Simulation summary

Compound & Space group & Method & Minimum interatomic distance excluding H atoms [Å] \\
\hline
ordered Sn0.5Ge0.5 & P2_1/m & PBE & 2.518 \\